Simulation summary

intermetallic SrPtAl3 in Pnma, no. 62 was studied in r²SCAN, where its reflectivity (450 nm) equals 47 %, its reflectivity (550 nm) equals 49 %, its reflectivity (633 nm) equals 50 % and its reflectivity (650 nm) equals 51 %.
intermetallic AgAu5 in P4/mmm, no. 123 was studied in r²SCAN, where its reflectivity (450 nm) equals 40 %, its reflectivity (550 nm) equals 62 %, its reflectivity (633 nm) equals 94 % and its reflectivity (650 nm) equals 94 %.
Within r²SCAN, intermetallic MnNiRhSn in I-4m2, no. 119 is found to have a reflectivity (450 nm) of 40 %, a reflectivity (550 nm) of 46 %, a reflectivity (633 nm) of 46 % and a reflectivity (650 nm) of 47 %.
Within r²SCAN, MgZr5Ir6 in Immm is found to have a reflectivity (450 nm) of 46 %, a reflectivity (550 nm) of 51 %, a reflectivity (633 nm) of 57 % and a reflectivity (650 nm) of 58 %.
intermetallic Yb2Cu2In in P4/mbm, no. 127 was studied in r²SCAN, where its reflectivity (450 nm) equals 53 %, its reflectivity (550 nm) equals 60 %, its reflectivity (633 nm) equals 65 % and its reflectivity (650 nm) equals 65 %.
Within r²SCAN, intermetallic Mg3RhIn2 in Cmmm, no. 65 is found to have a reflectivity (450 nm) of 65 %, a reflectivity (550 nm) of 68 %, a reflectivity (633 nm) of 75 % and a reflectivity (650 nm) of 76 %.
Within r²SCAN, Cu8Au2Si in C2/m is found to have a reflectivity (450 nm) of 54 %, a reflectivity (550 nm) of 62 %, a reflectivity (633 nm) of 74 % and a reflectivity (650 nm) of 77 %.
Within r²SCAN, intermetallic Mg2CuIn3 in Cmcm, no. 63 is found to have a reflectivity (450 nm) of 80 %, a reflectivity (550 nm) of 81 %, a reflectivity (633 nm) of 82 % and a reflectivity (650 nm) of 82 %.
zirconium copper boride (Zr2CuB2) in Cmmm, no. 65 was studied in r²SCAN, where its reflectivity (450 nm) equals 41 %, its reflectivity (550 nm) equals 39 %, its reflectivity (633 nm) equals 43 % and its reflectivity (650 nm) equals 43 %.
intermetallic YSc4Al5 in P4/mmm, no. 123 was studied in r²SCAN, where its reflectivity (450 nm) equals 55 %, its reflectivity (550 nm) equals 60 %, its reflectivity (633 nm) equals 61 % and its reflectivity (650 nm) equals 61 %.
Within r²SCAN, intermetallic LiPrSn2 in Cmcm, no. 63 is found to have a reflectivity (450 nm) of 49 %, a reflectivity (550 nm) of 50 %, a reflectivity (633 nm) of 54 % and a reflectivity (650 nm) of 54 %.
Within r²SCAN, calcium rhodium tin germanide (Ca2Rh4SnGe3) in P-4m2, no. 115 is found to have a reflectivity (450 nm) of 47 %, a reflectivity (550 nm) of 52 %, a reflectivity (633 nm) of 64 % and a reflectivity (650 nm) of 64 %.
intermetallic Nb5Pd4Au in P4/mmm, no. 123 was studied in r²SCAN, where its reflectivity (450 nm) equals 49 %, its reflectivity (550 nm) equals 62 %, its reflectivity (633 nm) equals 69 % and its reflectivity (650 nm) equals 70 %.
Within r²SCAN, intermetallic Y3NiSn7 in Amm2, no. 38 is found to have a reflectivity (450 nm) of 60 %, a reflectivity (550 nm) of 60 %, a reflectivity (633 nm) of 62 % and a reflectivity (650 nm) of 62 %.
intermetallic ScPd2Au8 in C2/m, no. 12 was studied in r²SCAN, where its reflectivity (450 nm) equals 56 %, its reflectivity (550 nm) equals 58 %, its reflectivity (633 nm) equals 59 % and its reflectivity (650 nm) equals 60 %.
Within r²SCAN+rVV10, Y6NiTe5 in C2/m is found to have a reflectivity (450 nm) of 31 %, a reflectivity (550 nm) of 26 %, a reflectivity (633 nm) of 25 % and a reflectivity (650 nm) of 25 %.
intermetallic CaIrGa in Pnma, no. 62 was studied in r²SCAN, where its reflectivity (450 nm) equals 54 %, its reflectivity (550 nm) equals 61 %, its reflectivity (633 nm) equals 56 % and its reflectivity (650 nm) equals 56 %.
Ag5SiS4 in Pmmn, no. 59 was studied in r²SCAN, where its reflectivity (450 nm) equals 24 %, its reflectivity (550 nm) equals 20 %, its reflectivity (633 nm) equals 23 % and its reflectivity (650 nm) equals 24 %.
intermetallic LaPdCuSn2 in P21/m, no. 11 was studied in r²SCAN, where its reflectivity (450 nm) equals 43 %, its reflectivity (550 nm) equals 47 %, its reflectivity (633 nm) equals 52 % and its reflectivity (650 nm) equals 52 %.
Within r²SCAN, intermetallic Pd8ZnBi2 in C2/m, no. 12 is found to have a reflectivity (450 nm) of 56 %, a reflectivity (550 nm) of 59 %, a reflectivity (633 nm) of 61 % and a reflectivity (650 nm) of 61 %.
CaLaN in P4/nmm was studied in r²SCAN+rVV10, where its reflectivity (450 nm) equals 20 %, its reflectivity (550 nm) equals 21 %, its reflectivity (633 nm) equals 43 % and its reflectivity (650 nm) equals 47 %.
Within r²SCAN, intermetallic FePdPtAu in P4mm, no. 99 is found to have a reflectivity (450 nm) of 61 %, a reflectivity (550 nm) of 61 %, a reflectivity (633 nm) of 62 % and a reflectivity (650 nm) of 62 %.
Within r²SCAN, TiVCP in P-6m2, no. 187 is found to have a reflectivity (450 nm) of 45 %, a reflectivity (550 nm) of 51 %, a reflectivity (633 nm) of 56 % and a reflectivity (650 nm) of 56 %.
intermetallic Mg5In2 in Cmcm, no. 63 was studied in r²SCAN, where its reflectivity (450 nm) equals 84 %, its reflectivity (550 nm) equals 83 %, its reflectivity (633 nm) equals 82 % and its reflectivity (650 nm) equals 82 %.